First-principles data

G0W0 from r2SCAN (with r2SCAN's spin-orbit coupling added) gives As4O6 (I-43m) a calculated lowest direct energy gap at the G0W0 level including spin–orbit interaction of 5.83 eV and a calculated offset of the smallest direct gap above the band gap in G0W0 with SOC of 0.00 eV.
r2SCAN gives La3Ga2CrO9 (C2) a magnetic moment of 0.00 μB/atom.